DFT results

r2SCAN predicts that N substituting for O (site 1 of 4) in CdZn3O4 (space group P3m1) (25% N) (remark: doubtful) has a net magnetic moment of the simulation cell (spin only) of 0.350 μ_B and a largest on-site spin moment of 0.254 μ_B.
PBEsol predicts that Pb substituting for Al in GaAlB4N6 (space group Cm) (1 in 6) has a net magnetic moment of the simulation cell (spin only) of 0.999 μ_B and a largest on-site spin moment of 0.214 μ_B.